At the DFT (PBEsol) level, defect chalcopyrite cadmium gallium telluride (I4̄) (under biaxial strain of +2% in the (100) plane) shows an electron effective mass m* of 0.10 m_0. At the LAK level, AlInO₃ (P6₃/mmc) (under biaxial strain of -0.75% in the (0001) plane) shows an electron effective mass m* of 0.30 m_0.